At the r2SCAN meta-GGA level, Hf5Fe4Zn (P4/mmm) (remark: doubtful) shows a DOS near E_F (about ±0.2 eV) of 0.240 states/eV per atom.
According to DFT (PBEsol), the (010) surface plane of Ca2GaAl2 (C2/m) (4.5 Å film) has a γ_surf of 0.92 J/m2.